r2SCAN run on Mo4SiB2 (Cmmm, orthorhombic) finished: bulk modulus = 284 GPa